Calculations on the (0001) facet of hexagonal Ac1 At3 [P6_3/m] (12.3 Å thick) with HSE06 hybrid DFT yield a mean nearest-neighbor separation of 3.441 Å, a distance between the top and bottom atomic planes of the slab of 10.58 Å and a closest atom–atom distance of 3.379 Å.
With r2SCAN meta-GGA, we obtain for the (010) surface of MgTi5N6 [C2/m] (8.9 Å film) a mean nearest-neighbor separation of 2.038 Å, a distance between the top and bottom atomic planes of the slab of 7.471 Å and a closest atom–atom distance of 1.974 Å.